According to DFT-r2SCAN, LuGaHfO5 (space group P2/m, #10) has a calculated band gap of 3.76 eV. According to DFT-HSE06, Hf2ON2 (space group Cmc2_1, #36) has a calculated band gap of 4.52 eV. According to DFT-r2SCAN, Sc3O4 (space group C2/m) has a calculated band gap of 1.23 eV. At the DFT-r2SCAN level, Au2RuO6 (space group P-4n2, #118) shows a calculated band gap of 0.50 eV.